Calculated properties

1. C (space group Fd-3m), vanadium substitutional, charge -1, spin 1, about Td symmetry, nucleus: C with 4 C at 1.53 to 1.55 Å, 4.38 Å from the atom with the most spin, mean of 12 alike: HSE06 A(¹³C) principal value (smallest in magnitude) 0.40 MHz, A(¹³C) principal value (second largest in magnitude) 0.44 MHz, ¹³C hyperfine principal value Azz (largest in magnitude) 1.08 MHz, core contribution to A_iso(¹³C) 0.01 MHz
2. 4H-SiC (space group P63mc), Al on Si's site next to Sc on Si's site, 4H polytype, charge -1, spin 1/2, on the hexagonal site of Si and the quasi-cubic site of Si, about Cs symmetry, nucleus: C with 3 Si at 1.85 Å and 1 Al at 1.95 Å, 3.08 Å from the atom with the most spin, mean of 2 alike: HSE06 A(¹³C) principal value (smallest in magnitude) 2.10 MHz, A(¹³C) principal value (second largest in magnitude) 2.29 MHz, ¹³C hyperfine principal value Azz (largest in magnitude) 10.7 MHz, core contribution to A_iso(¹³C) -2.77 MHz